DFT (PBE) gives Tl2CdSnTe4 in I-42m, tetragonal (+0.75% uniaxial strain along [110]) a m_h* (harmonic average over directions) of 0.453 mₑ, an E(ε) − E(0) of 0.127 meV per atom and a uniaxial stress (tension positive) of 0.189 GPa.
rev-vdW-DF2 gives ordered W0.5Mo0.5Te2 in P-3m1, trigonal (+1.6% biaxial strain in the (0001) plane, other dimensions held) a m_h* (harmonic average over directions) of 1.383 mₑ and an average in-plane stress (σ_xx + σ_yy)/2 (tensile > 0) of 2.374 GPa.
DFT (PBEsol) predicts that GeSi2N4 in Cc, monoclinic (-2% uniaxial strain along [001]) (remark: doubtful) has a m_h* (harmonic average over directions) of 1.211 mₑ.
DFT (PBEsol) predicts that CdZnTi2O6 in R3, rhombohedral (+1% biaxial strain in the (0001) plane, other dimensions held) (remark: doubtful) has a m_h* (harmonic average over directions) of 1.826 mₑ.
PBE+D3(BJ) predicts that Cd3Ga2SnO8 in Cm, monoclinic (-2% biaxial strain in the (100) plane) (remark: doubtful) has a m_h* (harmonic average over directions) of 2.727 mₑ.
MS2 gives defect chalcopyrite HgGa2Se4 in I-4, tetragonal (-1.5% uniaxial strain along [001]) a m_h* (harmonic average over directions) of 0.271 mₑ.
DFT (PBE) predicts that NaAlTe2 in I4/mcm (remark: doubtful) has a m_h* (harmonic average over directions) of 0.657 mₑ.
DFT (PBE) predicts that SrAl2ZrO6 in R32, rhombohedral (remark: doubtful) has a m_h* (harmonic average over directions) of 1.956 mₑ.
DFT (PBEsol) gives ordered Hf0.5Ti0.5O2 in I-4m2, tetragonal (+1.2% biaxial strain in the (001) plane) a m_h* (harmonic average over directions) of 2.250 mₑ, an E(ε) − E(0) of 3.095 meV per atom and an average in-plane stress (σ_xx + σ_yy)/2 (tensile > 0) of 3.448 GPa.
rev-vdW-DF2 predicts that SnGe3Se3Te in Pm (+1.8% shear strain between [100] and [010]) (remark: doubtful: the gap is so narrow that the bands may be inverted) has a m_h* (harmonic average over directions) of 0.251 mₑ.
DFT (PBE) predicts that LiNbO3 in C2/m (+1% biaxial strain in the (001) plane) has a m_h* (harmonic average over directions) of 1.579 mₑ.
DFT (PBE) gives BiScO3 in R3c, rhombohedral (-1.5% biaxial strain in the (0001) plane) (remark: doubtful) a m_h* (harmonic average over directions) of 2.207 mₑ.
GLLB-SC predicts that Cd2Sn2S3Se in Cm, monoclinic has a m_h* (harmonic average over directions) of 0.444 mₑ.
DFT (r2SCAN) gives ordered Sn0.25Si0.75O2 in P1, triclinic (remark: doubtful) a m_h* (harmonic average over directions) of 3.412 mₑ.
DFT (r2SCAN) predicts that Rb2PtS2 in Immm, orthorhombic (-3.6% uniaxial strain along [100], other dimensions held) has a m_h* (harmonic average over directions) of 1.396 mₑ.
vdW-DF-cx predicts that ordered Hf0.25Zr0.75O2 in Amm2, orthorhombic (-2% biaxial strain in the (001) plane) (remark: doubtful) has a m_h* (harmonic average over directions) of 1.229 mₑ.
DFT (PBE) predicts that a 2D slab of ScSbSeSTe (+1% biaxial strain in its plane) has a m_h* (harmonic average over directions) of 0.574 mₑ, an E(ε) − E(0) of 1.534 meV per atom and an average in-plane stress σ_2D (+ tensile, − compressive) of 0.918 N/m.
DFT (PBEsol) gives GaAl6P7 in R3m, rhombohedral a m_h* (harmonic average over directions) of 0.416 mₑ.
DFT (r2SCAN) predicts that MgCd3Se4 in Amm2 (+3% uniaxial strain along [100]) has a m_h* (harmonic average over directions) of 0.336 mₑ, an E(ε) − E(0) of 3.305 meV per atom and a uniaxial stress (tension positive) of 1.291 GPa.
DFT (r2SCAN) predicts that CaVAsO6 in Cm, monoclinic (remark: doubtful) has a m_h* (harmonic average over directions) of 6.451 mₑ.
DFT (PBEsol) predicts that BaSrTi2O6 in Pm, monoclinic (+1.6% biaxial strain in the (100) plane) (remark: doubtful) has a m_h* (harmonic average over directions) of 1.199 mₑ.
MS2 gives ordered Hf0.75Zr0.25O2 in P-4m2, tetragonal (-1.2% biaxial strain in the (001) plane) a m_h* (harmonic average over directions) of 1.201 mₑ.
GLLB-SC predicts that LiBaTiBiO6 in F-43m, cubic (at 12 GPa) (remark: doubtful) has a m_h* (harmonic average over directions) of 1.667 mₑ.
RPBE gives BaSr2O3 in P-3m1, trigonal (remark: doubtful) a m_h* (harmonic average over directions) of 1.164 mₑ.
DFT (PBE) gives ordered Ge0.5Si0.5O2 in C2221, orthorhombic (remark: doubtful) a m_h* (harmonic average over directions) of 5.186 mₑ.
mBJ gives YSc2In2N5 in R3m, rhombohedral (+3% biaxial strain in the (0001) plane) a m_h* (harmonic average over directions) of 0.780 mₑ.
DFT (r2SCAN) gives ordered W0.5Mo0.5O3 in Amm2, orthorhombic (+3% uniaxial strain along [010], other dimensions held) (remark: doubtful) a m_h* (harmonic average over directions) of 1.684 mₑ.
DFT (PBEsol) predicts that Al2Ga2PAs3 in R3m, rhombohedral has a m_h* (harmonic average over directions) of 0.168 mₑ.
PBE+D3(BJ) gives Ga2AlAs3 in P63mc, hexagonal a m_h* (harmonic average over directions) of 0.126 mₑ.
rVV10 gives SnSi2O6 in C2, monoclinic a m_h* (harmonic average over directions) of 2.900 mₑ.
DFT (PBE) predicts that BaZrO2I2 in P4mm, tetragonal (on the lattice of SrZrO2I2) (remark: doubtful) has a m_h* (harmonic average over directions) of 0.670 mₑ.
optB88-vdW gives quartz (SiO2) in P3221, trigonal (at 4 GPa) (remark: doubtful) a m_h* (harmonic average over directions) of 3.304 mₑ.